Task: estimate the r2SCAN meta-GGA result for ordered Sn0.25Si0.75 (C2).
Answer: computed E_g 0.10 eV